First-principles data

We ran MGGAC on CTe2 [Pbcn] (remark: doubtful) and found that its electron effective mass is 0.79 m_0.